First-principles data

Formula, Space group, Functional, "Electrons per atom (filled shells, Te 5p)", "Band centre from the valence band top (filled shells, Te 5p) [eV]", "Electrons per atom (filled shells, F 2p)", "Band centre from the valence band top (filled shells, F 2p) [eV]"
Hg3SiTe2F6, C2/m, r²SCAN+rVV10, 4.4, -1.72, 5.7, -3.20